DFT-r2SCAN gives RuNi$_{2}$Si$_{4}$ (space group R-3m) a near-Fermi-level density of states (DOS, window half-width ≈ 0.2 eV) of 0.422 states/eV per atom. DD-PBE0 predicts that AgAlGeO$_{4}$ (space group I-4) (+1.2% biaxial strain in the (001) plane) has a calculated band gap of 3.4 eV.